First-principles data

| Compound | Symmetry | experiment | Theory | Remark | ΔE_f [eV/atom] |
|---|---|---|---|---|---|
| cubic barium strontium niobium oxide BaSrNb2O6 | Fm-3m, #225 | - | TM | - | -2.98 |
| cubic FrRbLuInI6 | F-43m, #216 | - | DFT-r2SCAN | - | -1.55 |
| tetragonal RbCs2TeF | P4/mmm, #123 | - | DFT-r2SCAN | - | -1.92 |
| tetragonal CaCuSiGe2 | I4mm, #107 | - | MS2 | doubtful: it includes the strain energy of another functional's geometry | -0.25 |
| Zr3S3SeTe2 | Cm | - | DFT (LDA) | doubtful: it includes the strain energy of another functional's geometry | -1.21 |
| trigonal Sc3Sb2Se | P-3m1, #164 | - | DFT-PBEsol | - | -1.22 |
| Cd7S4Se3 | Imm2 | - | PET-MAD-S 1.6 (machine-learned potential) | - | -0.80 |
| monoclinic ordered TiSi0.5Ge1.5 | C2, #5 | - | DFT (LDA) | doubtful: it includes the strain energy of another functional's geometry | -0.54 |
| monoclinic TlCdInI2Br4 | C2, #5 | - | DFT (LDA) | - | -1.00 |
| rhombohedral MgSn3S2Se2 | R3m, #160 | - | MACE-MPA-0 (machine-learned potential) | - | -0.61 |
| monoclinic strontium carbonate | C2/m, #12 | SrCO3 (Pnma): formation enthalpy -2.5291 eV/atom (298 K) | vdW-DF-cx | doubtful: it includes the strain energy of another functional's geometry | -2.37 |
| tetragonal ScRhAu2 intermetallic | P4/mmm, #123 | - | DFT-HSE06 | - | -0.78 |
| monoclinic strontium magnesium tin nitride SrMg3SnN4 | Cm, #8 | - | DFT-HSE06 | - | -0.58 |
| tetragonal Ru2Al3 intermetallic | I4/mmm, #139 | - | DFT-r2SCAN | - | -0.77 |
| monoclinic In2GaAlSb2AsP | Cm, #8 | - | SevenNet-l3i5 (machine-learned potential) | - | -0.23 |
| tetragonal In2Al2AsBi3 | P-4m2, #115 | - | DFT (LDA) | - | -0.02 |